{"compound": "bond cleavage in Mo(NH)(PF3)3* yielding MoN(PF3)3* and H* on the Mo/N-terminated (001) facet of β-phase Mo2N", "method": "rev-vdW-DF2", "N-H distance in the transition state (breaking bond) [Å]": 1.44, "magnitude of the transition state's imaginary frequency (rigid slab) [cm-1]": 1354, "net Bader charge on the adsorbate in the transition state [e]": -1.43, "zero-point correction to the forward barrier [eV]": -0.23}
{"compound": "C on Si's site near the interface of nitrided SiO2 on the polar faces of 4H-SiC", "system": "5.8 Å into the 4H-SiC from interface 1, the Si face, (0001), of 4H-SiC against nitrided SiO2, at a site bonded to 4 C", "method": "DFT-HSE06", "remark": "one site in one model; shallow levels aren't counted", "stable charge across the gap of 4H-SiC [e]": 0.00}
{"compound": "monoclinic zirconium dioxide", "space_group": "P21/c, monoclinic", "system": "Mg on the Zr site, charge -2, no free-carrier scattering, 1e20 defects/cm³, averaged over directions", "method": "PBEsol (partly with r²SCAN force constants) + T-matrix and Boltzmann transport", "remark": "the same calculation in r2SCAN missed its lab check on dopants that give free carriers; the defect's scattering is probably a little low; the host's anharmonic force constants fit less well than usual", "lattice thermal conductivity at 300 K (free paths limited by boundaries to 20 nm) [W/(m K)]": 4.64, "lattice thermal conductivity at 300 K (free paths limited by boundaries to 100 nm) [W/(m K)]": 6.58, "lattice thermal conductivity at 300 K (free paths limited by boundaries to 1000 nm) [W/(m K)]": 8.51}
{"compound": "am-InGaZnO4", "system": "O atom (bonded to 1 In and 2 Ga at 1.84 to 2.12 Å), defect-free, quenched sample 3", "method": "DFT-r2SCAN", "remark": "such values missed their lab check; a learned potential made the glass", "quadrupole coupling C_Q of ¹⁷O [MHz]": 5.44, "field-gradient asymmetry η": 0.62}
{"compound": "LaAlO3 in non-crystalline form", "system": "reaction La-O + NH3 → La-NH2 + H-O of one molecule with one La-O bond, at one 2.33 Å bond picked as typical, with the attacked La bonded to 7 O, and the leaving O to 1 Al and 2 La at angles of 98° and 131° to the bond", "method": "r²SCAN+rVV10", "remark": "not checked against measurements; a learned potential made the glass; other bonds change too; the search is unsure in glasses with a metal", "energy of the molecule beside the bond before it reacts (relative to the free gas and the empty glass) [eV]": 1.45}
{"compound": "gas-phase dissociative ionization e⁻ + AlH2(OiPr) → AlH2⁺ + OiPr + 2 e⁻", "method": "CCSD(T)//ωB97X-D3(BJ)", "remark": "not checked against measurements", "thermochemical threshold energy at 0 K [eV]": 12.19}
{"compound": "4H-silicon carbide", "system": "Au on the Si site, 4H polytype, hexagonal (h) Si site, neutral, 3 unpaired electrons", "method": "HSE06 (partly with r²SCAN force constants) + T-matrix", "remark": "not checked against measurements; leaves out scattering by the defect's spin or reorientation; from a small supercell, whose images affect the defect strongly", "resonant phonon-scattering frequency [THz]": 3.0}
{"compound": "amorphous In-Ga-Zn oxide (In:Ga:Zn = 2:1:3)", "system": "O atom (bonded to 3 In and 1 Zn; 2.68 Å from the defect) at an O vacancy (charge 0; the missing O was bonded to 1 In and 2 Zn; nearest metals In at 1.2 Å, Zn at 2.3 Å, Zn at 2.4 Å, In at 3.0 Å and Zn at 3.1 Å)", "method": "HSE06 on r²SCAN geometries", "remark": "such values missed their lab check; a learned potential made the glass; includes a lasting rearrangement of the glass", "quadrupole coupling C_Q of ¹⁷O [MHz]": 3.23}
{"compound": "dissociation of gaseous LaH2(NH2) into LaH2 and NH2", "method": "r²SCAN-D4//ωB97X-D3(BJ)", "remark": "not checked against measurements", "bond dissociation energy at 0 K [eV]": 3.97}
{"compound": "a-TiO2 with a surface OH coverage of 4.1 per nm²", "system": "reaction [C4H9S]* + Ru(EtCp)2 → EtCp* + [C4H9S]Ru(EtCp) (Ru(EtCp)2 = bis(ethylcyclopentadienyl)ruthenium) at a full inhibitor layer of butanethiol (bound by BuSH + OH* → C4H9S* + H2O; 2.7 per nm²), 1.46 nm² cell", "method": "optB88-vdW//r²SCAN+rVV10", "remark": "not checked against measurements; from a constrained structure, not a true saddle; one patch of a glass that a learned potential made; the constraint may raise the top; the products lie above the transition state", "transition-state energy (relative to the separated reactants) [eV]": 0.79}
{"compound": "single gas-phase pair of neutral P and In atoms", "system": "lowest electronic state found, relative to the separate atoms", "method": "scalar-relativistic LDA", "remark": "not checked against measurements", "interaction energy (2 Å apart) [eV]": -1.368, "interaction energy (2.2 Å apart) [eV]": -2.286}
{"compound": "Si(110), with one H on each top Si atom", "system": "reaction Si-H* + MoO2Cl2 → Si-MoO2Cl* + HCl (ligand exchange on a hydrogen-ended surface), 1.25 nm² cell", "method": "HSE06-D3(BJ)//r²SCAN+rVV10", "remark": "not checked against measurements", "activation barrier (from the adsorbed state) [eV]": 1.68, "transition-state energy (relative to the separated reactants) [eV]": 1.19, "reverse barrier (from the adsorbed products) [eV]": 0.91, "overall barrier (largest rise from any state to a later one, desorption included) [eV]": 1.68}
{"compound": "a-HfO2 (initially 6.7 OH/nm²) with 5.0 OH/nm² replaced by Cl", "system": "removal of one surface atom as HfCl4(g), 1.20 nm² cell", "method": "r²SCAN+rVV10", "remark": "not checked against measurements; a rebuilt layer, which a real surface needn't reach; an upper bound; one patch of a glass that a learned potential made", "removal energy (at the easiest site found, with any ligands taken from the surface) [eV]": 7.39}
{"compound": "gaseous NEtMe", "system": "name: ethylmethylaminyl radical", "method": "B2GP-PLYP-D3(BJ)//ωB97X-D3(BJ)", "remark": "not checked against measurements; spin-contaminated", "vertical ionization energy [eV]": 9.42}
{"compound": "substitutional nitrogen impurity (N_O) in an amorphous oxide of In and Ga in the atomic ratio 1:5", "system": "at an O site originally bonded to Ga at 1.89 Å, Ga at 1.93 Å, Ga at 2.06 Å, Ga at 2.28 Å", "method": "HSE06 (relaxed in HSE06)", "remark": "a learned potential made the glass; not checked against measurements, and a related check on crystals missed; one site in one model; includes a lasting rearrangement of the glass", "effective correlation energy U [eV]": 0.06}
{"compound": "amorphous GaZnO_x (Ga/Zn = 1/1)", "system": "O atom (bonded to 2 Ga and 1 Zn; 3.04 Å from the defect) at an O vacancy holding one H (charge -1; as H on metal; the missing O was bonded to 2 Ga and 2 Zn; nearest metals Ga at 1.5 Å, Ga at 1.6 Å, Zn at 1.9 Å, Zn at 2.4 Å and Zn at 2.9 Å)", "method": "DFT-r2SCAN", "remark": "not checked against measurements; a learned potential made the glass; metals trap two of the electrons, and in HSE06 such forms are almost never as stable as charge +1; without the cell's charged background, about 0.2 eV higher per unit of positive charge; with the core hole its sign may differ", "initial-state O 1s binding-energy shift (relative to its element's mean in the defect-free film) [eV]": 0.09, "initial-state O 1s binding-energy shift (relative to the same atom without the defect) [eV]": -0.01}